{"formula": "orthorhombic C1 Nb1 Ta1", "sg": "#26", "xc": "DFT-r2SCAN", "net magnetic moment [μB per atom]": 0.0}